Calculated properties

Task: estimate the r2SCAN result for AgZnInTe3 (Cm).
Answer: G 17 GPa and E 45 GPa

Task: estimate the r2SCAN+U result for orthorhombic LiV2O5 (Pmn2_1).
Answer: G 31 GPa and E 79 GPa

Task: estimate the r2SCAN+U result for natisite-type Li2VSiO5.
Answer: G 68 GPa and E 169 GPa

Task: estimate the r2SCAN result for monoclinic Li2GeN2 (P2_1/c).
Answer: G 47 GPa and E 120 GPa

Task: estimate the r2SCAN+U result for monoclinic NaCuMg3V3O12 (C2/c).
Answer: G 44.5 GPa and E 117 GPa

Q: What does r2SCAN give for Ni6InPb (P4/mmm)?
A: The G is 73 GPa and the E is 190 GPa.

Task: estimate the r2SCAN result for tetragonal Fe7Ni5 (P4/mmm).
Answer: G 57 GPa and E 156 GPa

Task: estimate the r2SCAN result for h-YInO3.
Answer: G 64 GPa and E 170 GPa

Experiment gives CuInTe2 (I-42d) a Young's modulus of 64 GPa (chalcopyrite, ultrasound).
Q: What does r2SCAN+rVV10 give for tetragonal CuInTe2 (I-42d)?
A: The G is 22 GPa and the E is 57 GPa.

Q: What does r2SCAN+D4 give for C6F8 (P21/c)?
A: The G is 4 GPa and the E is 11 GPa.

Task: estimate the r2SCAN+U result for NaFeO2 (Pna21).
Answer: G 29 GPa and E 77 GPa

Q: What does r2SCAN give for orthorhombic CaMgAg (Pnma)?
A: The G is 16.8 GPa and the E is 44.4 GPa.

Task: estimate the r2SCAN+U result for BaYFe2O5 (Pmma).
Answer: G 62 GPa and E 163 GPa

Task: estimate the r2SCAN result for cubic V2WMo (Fm-3m).
Answer: G 63 GPa and E 175 GPa

In experiments on LaFe4Sb12 (Im-3), the shear modulus is 57 GPa (skutterudite, 298 K, 99% dense) and the Young's modulus is 141 GPa (skutterudite, 298 K, 99% dense).
Task: estimate the r2SCAN result for filled skutterudite LaFe4Sb12.
Answer: G 63 GPa and E 146 GPa

Task: estimate the r2SCAN result for monoclinic MgSb2O6 (C2/m).
Answer: G 53 GPa and E 138 GPa